Q: What does r2SCAN+rVV10 give for the reaction O-H* + VO(OiPr)3 → O-VO(OiPr)2* + iPrOH (first ligand exchange) on hydroxylated monoclinic HfO2(-111), with 2.3 terminal OH and 2.3 bridging OH per nm² (1.31 nm² cell) (remark: this method missed its lab check on barriers)?
A: The activation barrier relative to the adsorbed state is 0.46 eV and the E$_{TS}$ − E(separated reactants) is -2.25 eV.